| Formula | Space group | Method | rms vibrational amplitude of potassium along a single axis at T = 0 K [angstrom] | rms vibrational amplitude of neptunium along a single axis at T = 0 K [angstrom] | rms vibrational amplitude of oxygen along a single axis at T = 0 K [angstrom] | rms vibrational amplitude of hydrogen along a single axis at T = 0 K [angstrom] |
|---|---|---|---|---|---|---|
| K3NpO4(OH)2·2H2O | #14 | r2SCAN meta-GGA | 0.063 | 0.032 | 0.071 | 0.132 |